Q: What does LAK on r²SCAN geometries give for an In atom (neighbours O at 2.06, 2.07, 2.11 and 2.30 Å; H at 1.79 Å; nearest metal Ga at 3.04 Å; 1.79 Å from the defect) at an O vacancy holding two H (charge +2; as one H on metal and a hydroxyl; the missing O was bonded to 2 In and 2 Zn; nearest metals In at 2.0 Å, In at 2.2 Å, Zn at 2.2 Å, Zn at 2.3 Å and Ga at 3.4 Å) in low-density a-InGaZnO4 model with ρ = 5.24 g·cm⁻³ (remark: such values missed their lab check, which had only other elements; a learned potential made the glass)?
A: The quadrupole coupling constant C_Q of ¹¹⁵In is -148 MHz and the asymmetry parameter of the nuclear quadrupole interaction is 0.50.